Task: estimate the scalar-relativistic r2SCAN result for an isolated neutral N–Ag atom pair (lowest electronic state found, unrestricted calculation).
Answer: 2M_S at R = 0.15 Å 2, 2M_S at R = 0.2 Å 2, 2M_S at R = 0.25 Å 2, 2M_S at R = 0.3 Å 2, 2M_S at R = 0.35 Å 2 and 2M_S at R = 0.4 Å 2

Task: estimate the scalar-relativistic PBE0 result for an isolated pair of neutral Mo and Re atoms (lowest electronic state found, spin-unrestricted) (remark: unlike r2SCAN's).
Answer: 2M_S at R = 0.8 Å 1

Q: What does scalar-relativistic r2SCAN give for an isolated neutral Se–Rb atom pair (lowest electronic state found, unrestricted calculation)?
A: The 2M_S at R = 2.2 Å is 1 and the 2M_S at R = 2.4 Å is 1.

Task: estimate the scalar-relativistic r2SCAN result for an isolated neutral Na–K atom pair (lowest electronic state found, unrestricted calculation).
Answer: 2M_S at R = 0.125 Å 0.00, 2M_S at R = 0.15 Å 0.00, 2M_S at R = 0.2 Å 0.00, 2M_S at R = 0.25 Å 0.00, 2M_S at R = 0.3 Å 0.00 and 2M_S at R = 0.35 Å 2

Q: What does scalar-relativistic ωB97M-V give for an isolated pair of neutral Ar and Pt atoms (lowest electronic state found, spin-unrestricted) (remark: unlike r2SCAN's)?
A: The 2M_S at R = 2.4 Å is 0.00 and the 2M_S at R = 2.6 Å is 0.00.

Q: What does scalar-relativistic LDA give for an isolated neutral Br–Tc atom pair (lowest electronic state found, unrestricted calculation) (remark: unlike r2SCAN's)?
A: The 2M_S at R = 1.5 Å is 0.00.

Q: What does scalar-relativistic r2SCAN give for an isolated neutral Ti–Bi atom pair (lowest electronic state found, unrestricted calculation) (remark: spin-contaminated, so the true ground state's may differ)?
A: The 2M_S at R = 2.2 Å is 1 and the 2M_S at R = 2.4 Å is 1.

Task: estimate the scalar-relativistic r2SCAN result for an isolated neutral Ni–Pd atom pair (lowest electronic state found, unrestricted calculation).
Answer: 2M_S at R = 0.3 Å 0.00, 2M_S at R = 0.35 Å 0.00, 2M_S at R = 0.4 Å 0.00, 2M_S at R = 0.45 Å 0.00, 2M_S at R = 0.6 Å 0.00 and 2M_S at R = 0.7 Å 0.00